DFT results

With a collision-limit estimate on ωB97M-V//PBE0-D3(BJ), we obtain for the gas-phase reaction CoCp(cod) → Co(cod) + Cp (cod: 1,5-cyclooctadiene) (remark: not checked against measurements; unsure, as CCSD(T) disagrees; spin-contaminated) a log10 of an upper bound on the high-pressure rate constant in s⁻¹ at 200 °C of -21.3, a log10 of an upper bound on the high-pressure rate constant in s⁻¹ at 300 °C of -14.0 and a log10 of an upper bound on the high-pressure rate constant in s⁻¹ at 400 °C of -8.8.

Calculations on the gas-phase reaction Cu(OiPr) → Cu + OiPr with a collision-limit estimate on r²SCAN-D4//PBE0-D3(BJ) (remark: not checked against measurements) yield a log10 of an upper bound on the high-pressure rate constant in s⁻¹ at 200 °C of -12.2, a log10 of an upper bound on the high-pressure rate constant in s⁻¹ at 300 °C of -7.1 and a log10 of an upper bound on the high-pressure rate constant in s⁻¹ at 400 °C of -3.6.

With a collision-limit estimate on PBE0-D3(BJ), we obtain for the gas-phase reaction CCl2 → CCl + Cl (remark: not checked against measurements) a log10 of an upper bound on the high-pressure rate constant in s⁻¹ at 200 °C of -19.8, a log10 of an upper bound on the high-pressure rate constant in s⁻¹ at 300 °C of -13.5 and a log10 of an upper bound on the high-pressure rate constant in s⁻¹ at 400 °C of -9.0.

Calculations on the gas-phase reaction MoCl5(NiPr2) → MoCl5 + NiPr2 with a collision-limit estimate on CCSD(T)//PBE0-D3(BJ) (remark: not checked against measurements) yield a log10 of an upper bound on the high-pressure rate constant in s⁻¹ at 200 °C of 5.1, a log10 of an upper bound on the high-pressure rate constant in s⁻¹ at 300 °C of 7.7 and a log10 of an upper bound on the high-pressure rate constant in s⁻¹ at 400 °C of 9.6.

Calculations on the gas-phase reaction Ni(dmae)2 → Ni(dmae) + dmae (dmae: 2-dimethylaminoethoxo) with a collision-limit estimate on CCSD(T)//PBE0-D3(BJ) (remark: not checked against measurements; a ground state's spin is unsure; the program warned about an electronic state) yield a log10 of an upper bound on the high-pressure rate constant in s⁻¹ at 200 °C of -30.8, a log10 of an upper bound on the high-pressure rate constant in s⁻¹ at 300 °C of -21.5 and a log10 of an upper bound on the high-pressure rate constant in s⁻¹ at 400 °C of -15.0.

Calculations on the gas-phase reaction Ge(nacnac)2 → Ge(nacnac) + nacnac (nacnac: N,N'-dimethyl-2,4-pentanediiminato) with a collision-limit estimate on PBE0-D3(BJ) (remark: not checked against measurements; a ground state's spin is unsure) yield a log10 of an upper bound on the high-pressure rate constant in s⁻¹ at 200 °C of 6.0, a log10 of an upper bound on the high-pressure rate constant in s⁻¹ at 300 °C of 8.7 and a log10 of an upper bound on the high-pressure rate constant in s⁻¹ at 400 °C of 10.6.

With a collision-limit estimate on CCSD(T)//PBE0-D3(BJ), we obtain for the gas-phase reaction NbF5(thf) → NbF5 + THF (thf: tetrahydrofuran) (remark: not checked against measurements) a log10 of an upper bound on the high-pressure rate constant in s⁻¹ at 200 °C of 5.2, a log10 of an upper bound on the high-pressure rate constant in s⁻¹ at 300 °C of 7.5 and a log10 of an upper bound on the high-pressure rate constant in s⁻¹ at 400 °C of 9.0.

With a collision-limit estimate on r²SCAN-D4//PBE0-D3(BJ), we obtain for the gas-phase reaction In(nacnac)3 → In(nacnac)2 + nacnac (nacnac: N,N'-dimethyl-2,4-pentanediiminato) (remark: not checked against measurements) a log10 of an upper bound on the high-pressure rate constant in s⁻¹ at 200 °C of -12.5, a log10 of an upper bound on the high-pressure rate constant in s⁻¹ at 300 °C of -6.4 and a log10 of an upper bound on the high-pressure rate constant in s⁻¹ at 400 °C of -2.0.

With a collision-limit estimate on ωB97M(2)//PBE0-D3(BJ), we obtain for the gas-phase reaction Co(CO)3 → Co(CO)2 + CO (remark: not checked against measurements) a log10 of an upper bound on the high-pressure rate constant in s⁻¹ at 200 °C of 0.9, a log10 of an upper bound on the high-pressure rate constant in s⁻¹ at 300 °C of 3.7 and a log10 of an upper bound on the high-pressure rate constant in s⁻¹ at 400 °C of 5.7.

With a collision-limit estimate on r²SCAN-D4//PBE0-D3(BJ), we obtain for the gas-phase reaction Ni(CO)3(SMe2) → Ni(CO)3 + Me2S (remark: not checked against measurements) a log10 of an upper bound on the high-pressure rate constant in s⁻¹ at 200 °C of 7.1, a log10 of an upper bound on the high-pressure rate constant in s⁻¹ at 300 °C of 9.0 and a log10 of an upper bound on the high-pressure rate constant in s⁻¹ at 400 °C of 10.4.

Calculations on the gas-phase reaction CoCp(CO)(PH3) → CoCp(PH3) + CO with a collision-limit estimate on PBE0-D3(BJ) (remark: not checked against measurements) yield a log10 of an upper bound on the high-pressure rate constant in s⁻¹ at 200 °C of 4.4, a log10 of an upper bound on the high-pressure rate constant in s⁻¹ at 300 °C of 6.9 and a log10 of an upper bound on the high-pressure rate constant in s⁻¹ at 400 °C of 8.6.

Calculations on the gas-phase reaction SeMe(SiMe3) → SeMe + SiMe3 with a collision-limit estimate on PBE0-D3(BJ) (remark: not checked against measurements) yield a log10 of an upper bound on the high-pressure rate constant in s⁻¹ at 200 °C of -17.3, a log10 of an upper bound on the high-pressure rate constant in s⁻¹ at 300 °C of -11.1 and a log10 of an upper bound on the high-pressure rate constant in s⁻¹ at 400 °C of -6.7.

Calculations on the gas-phase reaction ZnH(OH) → ZnH + OH with a collision-limit estimate on ωB97M-V//PBE0-D3(BJ) (remark: not checked against measurements) yield a log10 of an upper bound on the high-pressure rate constant in s⁻¹ at 200 °C of -30.0, a log10 of an upper bound on the high-pressure rate constant in s⁻¹ at 300 °C of -21.8 and a log10 of an upper bound on the high-pressure rate constant in s⁻¹ at 400 °C of -16.0.

Calculations on the gas-phase reaction TiCl3(hfac) → TiCl3 + hfac (hfac: hexafluoroacetylacetonato) with a collision-limit estimate on PBE0-D3(BJ) (remark: not checked against measurements) yield a log10 of an upper bound on the high-pressure rate constant in s⁻¹ at 200 °C of -18.3, a log10 of an upper bound on the high-pressure rate constant in s⁻¹ at 300 °C of -11.4 and a log10 of an upper bound on the high-pressure rate constant in s⁻¹ at 400 °C of -6.7.

With a collision-limit estimate on CCSD(T)//PBE0-D3(BJ), we obtain for the gas-phase reaction Sb(NEt2)3 → Sb(NEt2)2 + NEt2 (remark: not checked against measurements) a log10 of an upper bound on the high-pressure rate constant in s⁻¹ at 200 °C of -4.8, a log10 of an upper bound on the high-pressure rate constant in s⁻¹ at 300 °C of -0.3 and a log10 of an upper bound on the high-pressure rate constant in s⁻¹ at 400 °C of 2.9.

With a collision-limit estimate on ωB97M(2)//PBE0-D3(BJ), we obtain for the gas-phase reaction Ni(PF3)4 → Ni(PF3)3 + PF3 (remark: not checked against measurements) a log10 of an upper bound on the high-pressure rate constant in s⁻¹ at 200 °C of 0.7, a log10 of an upper bound on the high-pressure rate constant in s⁻¹ at 300 °C of 4.3 and a log10 of an upper bound on the high-pressure rate constant in s⁻¹ at 400 °C of 6.8.

With a collision-limit estimate on ωB97M-V//PBE0-D3(BJ), we obtain for the gas-phase reaction Ru(guan)3 → Ru(guan)2 + guan (guan: N,N'-diisopropyl-2-dimethylamidoguanidinato) (remark: not checked against measurements) a log10 of an upper bound on the high-pressure rate constant in s⁻¹ at 200 °C of -6.7, a log10 of an upper bound on the high-pressure rate constant in s⁻¹ at 300 °C of -1.5 and a log10 of an upper bound on the high-pressure rate constant in s⁻¹ at 400 °C of 2.0.

Calculations on the gas-phase reaction [V(OMe)4]2 → 2 V(OMe)4 with a collision-limit estimate on PBE0-D3(BJ) (remark: not checked against measurements; a ground state's spin is unsure; at the collision or kT/h limit) yield a log10 of an upper bound on the high-pressure rate constant in s⁻¹ at 400 °C of 13.1.

With a collision-limit estimate on r²SCAN-D4//PBE0-D3(BJ), we obtain for the gas-phase reaction SbCl → Sb + Cl (remark: not checked against measurements) a log10 of an upper bound on the high-pressure rate constant in s⁻¹ at 200 °C of -19.9, a log10 of an upper bound on the high-pressure rate constant in s⁻¹ at 300 °C of -13.9 and a log10 of an upper bound on the high-pressure rate constant in s⁻¹ at 400 °C of -9.6.

Calculations on the gas-phase reaction WCl5(NHMe) → WCl5 + NHMe with a collision-limit estimate on ωB97M-V//PBE0-D3(BJ) (remark: not checked against measurements; unsure, as CCSD(T) disagrees; spin-orbit coupling is treated only roughly) yield a log10 of an upper bound on the high-pressure rate constant in s⁻¹ at 200 °C of -2.8, a log10 of an upper bound on the high-pressure rate constant in s⁻¹ at 300 °C of 0.9 and a log10 of an upper bound on the high-pressure rate constant in s⁻¹ at 400 °C of 3.4.

With a collision-limit estimate on ωB97M-V//PBE0-D3(BJ), we obtain for the gas-phase reaction As(NEt2)3 → As(NEt2)2 + NEt2 (remark: not checked against measurements) a log10 of an upper bound on the high-pressure rate constant in s⁻¹ at 200 °C of -4.1, a log10 of an upper bound on the high-pressure rate constant in s⁻¹ at 300 °C of 0.3 and a log10 of an upper bound on the high-pressure rate constant in s⁻¹ at 400 °C of 3.3.

Calculations on the gas-phase reaction CoCl2(thf) → CoCl2 + THF (thf: tetrahydrofuran) with a collision-limit estimate on ωB97M-V//PBE0-D3(BJ) (remark: not checked against measurements) yield a log10 of an upper bound on the high-pressure rate constant in s⁻¹ at 200 °C of 7.2, a log10 of an upper bound on the high-pressure rate constant in s⁻¹ at 300 °C of 9.0 and a log10 of an upper bound on the high-pressure rate constant in s⁻¹ at 400 °C of 10.2.

Calculations on the gas-phase reaction B(SiMe3)3 → B(SiMe3)2 + SiMe3 with a collision-limit estimate on PBE0-D3(BJ) (remark: not checked against measurements) yield a log10 of an upper bound on the high-pressure rate constant in s⁻¹ at 200 °C of -16.3, a log10 of an upper bound on the high-pressure rate constant in s⁻¹ at 300 °C of -9.8 and a log10 of an upper bound on the high-pressure rate constant in s⁻¹ at 400 °C of -5.2.

With a collision-limit estimate on CCSD(T)//PBE0-D3(BJ), we obtain for the gas-phase reaction [InH2(NEtMe)]2 → 2 InH2(NEtMe) (remark: not checked against measurements) a log10 of an upper bound on the high-pressure rate constant in s⁻¹ at 200 °C of -3.0, a log10 of an upper bound on the high-pressure rate constant in s⁻¹ at 300 °C of 1.0 and a log10 of an upper bound on the high-pressure rate constant in s⁻¹ at 400 °C of 3.8.